Within LDA, the Vac_O^{0} defect (site 1 of 3) in MgO (Ibam, no. 72) (supercell of 48 atoms, under magnesium-rich conditions) (remark: doubtful: it includes the strain energy of another functional's geometry) is found to have an E_form of 1.0 eV.
Within HSE06, the Vac_Al^{0} defect (13-fold site) in LaIr2CoAl4 (R-3m, no. 166) (32-site supercell, all Δμ = 0 relative to the elemental phases) (remark: doubtful: it includes the strain energy of another functional's geometry) is found to have an E_form of 4.1 eV.
The Vac_Ga^{0} defect (site 2 of 2) in NaAgGa2S4 (I-4, no. 82) (32-site supercell, all Δμ = 0 relative to the elemental phases) was studied in MACE-MPA-0 (machine-learned potential), where its E_form equals 4.6 eV.
The Vac_Ta^{0} defect in KTaN2 (I-42d, no. 122) (32-site supercell, all Δμ = 0 relative to the elemental phases) was studied in r2SCAN, where its E_form equals 14.1 eV.
Within PET-OMat-S (machine-learned potential), the Vac_Mn^{0} defect (site 2 of 2) in C14 NbMn2 (supercell of 36 atoms, under niobium-rich conditions) is found to have an E_form of 1.8 eV.
A neutral Pt-on-Ru antisite in HfRuPtSi2 (I-4m2) (45-atom cell, from the pure elements) was studied in HSE06 (remark: doubtful: it includes the strain energy of another functional's geometry), where its E_form equals 0.4 eV.
The Vac_P^{0} defect (next to 4 In) in In4AlP2Sb3 (P1, no. 1) (30-site supercell, all Δμ = 0 relative to the elemental phases) was studied in PBEsol+D3(BJ) (remark: doubtful: it includes the strain energy of another functional's geometry), where its E_form equals 2.1 eV.
A neutral Sn-on-Hf antisite (next to 5 Se and 1 Te) in Hf2SnSe5Te (Cm) (27-atom cell, from the pure elements) was studied in r2SCAN+rVV10 (remark: doubtful: it includes the strain energy of another functional's geometry), where its E_form equals 3.4 eV.
The Ga_Co^{0} defect in Zr4CoGa (P4/mcc, no. 124) (24-site supercell, all Δμ = 0 relative to the elemental phases) was studied in PET-OMat-S (machine-learned potential), where its E_form equals -0.1 eV.
The Si_Ti^{0} defect in HfTiSi2O8 (Immm, no. 71) (48-site supercell, all Δμ = 0 relative to the elemental phases) was studied in HSE06 (remark: doubtful: it includes the strain energy of another functional's geometry), where its E_form equals 2.1 eV.
The Vac_Ag^{0} defect in Mg3La4Ag (P4/mmm, no. 123) (32-site supercell, all Δμ = 0 relative to the elemental phases) was studied in r2SCAN, where its E_form equals 1.2 eV.
The Si_Ge^{0} defect (site 1 of 4) in GeSiC (P1, no. 1) (48-site supercell, all Δμ = 0 relative to the elemental phases) was studied in PBEsol, where its E_form equals -0.2 eV.
Within PET-MAD-S 1.6 (machine-learned potential), a neutral Zn vacancy (site 7 of 7) in HgZn7Se8 (Pm) (32-atom cell, from the pure elements) is found to have an E_form of 3.4 eV.
Within HSE06, the Mo_Nb^{0} defect (site 2 of 2) in ZrNb2MoS8 (P3m1, no. 156) (36-site supercell, all Δμ = 0 relative to the elemental phases) (remark: doubtful: it includes the strain energy of another functional's geometry) is found to have an E_form of 1.1 eV.
A neutral Ga interstitial in La8AgGa2 (P-1) (33-atom cell, from the pure elements) was studied in r2SCAN (remark: doubtful: a label or description may not fit the structure that was computed), where its E_form equals -0.8 eV.
The Vac_Ag^{0} defect in ScZrIrAg (F-43m, no. 216) (32-site supercell, all Δμ = 0 relative to the elemental phases) was studied in optB88-vdW (remark: doubtful: it includes the strain energy of another functional's geometry), where its E_form equals 0.1 eV.
The Vac_C^{0} defect (site 3 of 4) in W3MoC2 (P2/m, no. 10) (36-site supercell, all Δμ = 0 relative to the elemental phases) was studied in PBEsol, where its E_form equals 0.8 eV.
Within PBEsol, the Vac_Ra^{0} defect in RaSr2S3 (P-3m1, no. 164) (24-site supercell, all Δμ = 0 relative to the elemental phases) is found to have an E_form of 6.8 eV.
Within HSE06+D3(BJ), the Vac_S^{0} defect (site 2 of 5) in TiSn3S5Se3 (P1, no. 1) (24-site supercell, all Δμ = 0 relative to the elemental phases) (remark: doubtful: it includes the strain energy of another functional's geometry) is found to have an E_form of 2.0 eV.
Within r2SCAN, the C_i^{0} defect in Nb5Pd2 (I4/mmm, no. 139) (supercell of 35 atoms, under niobium-rich conditions) is found to have an E_form of -0.7 eV.
Within HSE06, a neutral In-on-Pd antisite in HfPd2In (P4/mmm) (32-atom cell, from the pure elements) (remark: doubtful: it includes the strain energy of another functional's geometry) is found to have an E_form of 1.8 eV.
A neutral In interstitial in In4Ga2AlP7 (Cm) (42-atom cell, from the pure elements) was studied in HSE06 (remark: doubtful: it includes the strain energy of another functional's geometry), where its E_form equals 4.8 eV.
The Vac_Mg^{0} defect in Ca2MgZn3 (P63/mmc, no. 194) (36-site supercell, all Δμ = 0 relative to the elemental phases) was studied in PET-OMat-S (machine-learned potential), where its E_form equals 0.9 eV.
Within MACE-MPA-0 (machine-learned potential), a neutral Co vacancy (site 3 of 3) in Hf2ZrCo9 (C2/m) (36-atom cell, from the pure elements) is found to have an E_form of 1.9 eV.